Calculated properties

Crystal, Symmetry, Method, Remark, Result
YInGeMoS8, I-4m2, DFT-LDA, doubtful: it includes the strain energy of another functional's geometry, formation energy -0.68 eV per atom
Zn6Te2SSe3, C2, PET-OMAD-S+D3(BJ) (machine-learned potential), -, transverse wave speed c_T in a polycrystalline solid 2.191 km/s; Debye temperature derived from elastic moduli 257.7 K